DFT results

HSE06 predicts that In3AuSb4 (P4/mmm) (remark: doubtful: it includes the strain energy of another functional's geometry) has a ΔE_f of 0.0 eV per atom.

HSE06 predicts that CaAu2SiSe4 (I222) has a ΔE_f of -0.8 eV per atom.

optB86b-vdW gives TiZrCN (P4mm) a ΔE_f of -1.4 eV per atom.

GGA-PBEsol predicts that Hf4GaGeSi2 (P-6m2) has a ΔE_f of -0.5 eV per atom.

MACE-MPA-0 (machine-learned potential) gives MnCo2PtNi4 (P4/mmm) a ΔE_f of 0.0 eV per atom.

PET-OMat-S (machine-learned potential) predicts that Ca2PdZn2 (Immm) has a ΔE_f of -0.5 eV per atom.

SCAN+rVV10 gives PbCdSn2Te4 (I4/mmm) (remark: doubtful: it includes the strain energy of another functional's geometry) a ΔE_f of -0.3 eV per atom.

HSE06 gives MgAu2Ga (Fm-3m) a ΔE_f of -0.4 eV per atom.

PET-OMAD-S+D3(BJ) (machine-learned potential) gives GaAlS3 (Cmc21) a ΔE_f of -1.0 eV per atom.

GGA-PBEsol gives Cr3Re4 (I4/mmm) a ΔE_f of 0.1 eV per atom.

MACE-MPA-0 (machine-learned potential) gives VPd2Cu (Fmmm) a ΔE_f of -0.2 eV per atom.

HSE06 predicts that Ba2CoNiSb2 (P-6m2) (remark: doubtful) has a ΔE_f of -0.7 eV per atom.

SevenNet-0 (machine-learned potential) predicts that Zr2Ti2BiSb (I4mm) has a ΔE_f of -0.5 eV per atom.

GGA-PBEsol predicts that Li3NbO8 (I-42m) has a ΔE_f of -1.4 eV per atom.

PET-OMat-S (machine-learned potential) gives In3PAs2 (Pm) (Pm order with 50% unlike pairs) a ΔE_f of -0.2 eV per atom.

MS-B86bl gives ZrTiFe2Ir2Ga2 (I-4) (remark: doubtful: it includes the strain energy of another functional's geometry) a ΔE_f of -0.5 eV per atom.

HSE06 predicts that Cs2CdSi (Cmcm) (remark: doubtful: it includes the strain energy of another functional's geometry) has a ΔE_f of 0.0 eV per atom.

GAM gives CaLaCuSSe2 (Cmcm) a ΔE_f of -1.2 eV per atom.

r2SCAN+D3(BJ) gives Cu2RhBr6 (R-3) a ΔE_f of -0.6 eV per atom.

GGA-PBEsol gives LaPd4Zn (F-43m) a ΔE_f of -0.6 eV per atom.

r²SCAN predicts that beta-Cr2N (P-31m) has a ΔE_f of -0.3 eV per atom. As measured, it has a formation enthalpy of -129 kJ/mol.

rSCAN gives Cs4Au2SbP (Amm2) (remark: doubtful: it includes the strain energy of another functional's geometry) a ΔE_f of -0.6 eV per atom.

MACE-MPA-0 (machine-learned potential) predicts that AcAgSeO6 (P312) has a ΔE_f of -1.4 eV per atom.

TM predicts that Nb2WCo4Ni (Pmmm) (remark: doubtful: it includes the strain energy of another functional's geometry) has a ΔE_f of -0.1 eV per atom.